1. gas-phase dissociative ionization e⁻ + RuCpMe(CO)2 → RuMe(CO)2⁺ + Cp + 2 e⁻: r2SCAN-D4//ωB97X-D3(BJ) (remark: not checked against measurements) reaction threshold energy from thermochemistry at 0 K 11.27 eV
2. the gas-phase dissociative electron attachment e⁻ + MoHCl4 → MoCl4⁻ + H: PBE0-D3(BJ)//ωB97X-D3(BJ) (remark: not checked against measurements) reaction threshold energy from thermochemistry at 0 K -1.47 eV
3. gas-phase dissociative ionization e⁻ + CuCp(py) → Cu(py) + Cp⁺ + 2 e⁻, py: pyridine: ωB97M-V//ωB97X-D3(BJ) (remark: not checked against measurements) reaction threshold energy from thermochemistry at 0 K 11.65 eV
4. gas-phase dissociative ionization e⁻ + GeMe2(NH2) → GeMe2⁺ + NH2 + 2 e⁻: B2GP-PLYP-D3(BJ)//ωB97X-D3(BJ) (remark: not checked against measurements) reaction threshold energy from thermochemistry at 0 K 10.35 eV
5. gas-phase ion-pair formation e⁻ + AsMe2(iPr) → AsMe(iPr)⁺ + CH3⁻ + e⁻: ωB97M-V//ωB97X-D3(BJ) (remark: not checked against measurements) reaction threshold energy from thermochemistry at 0 K 10.04 eV
6. loss of O⁻ from VOBr3 on gas-phase electron attachment to leave neutral VBr3: r2SCAN-D4//ωB97X-D3(BJ) (remark: not checked against measurements; the double hybrid and the other functionals disagree) reaction threshold energy from thermochemistry at 0 K 4.67 eV
7. dissociative electron attachment to gas-phase SnHI3 yielding SnI3⁻ + H: CCSD(T)//ωB97X-D3(BJ) (remark: not checked against measurements) reaction threshold energy from thermochemistry at 0 K -1.21 eV
8. the gas-phase dissociative electron attachment e⁻ + C6F5 → C6F4 (SMILES Fc1c#cc(F)c(F)c1F) + F⁻, parent molecule: pentafluorophenyl radical: B2GP-PLYP-D3(BJ)//ωB97X-D3(BJ) (remark: not checked against measurements) reaction threshold energy from thermochemistry at 0 K 0.36 eV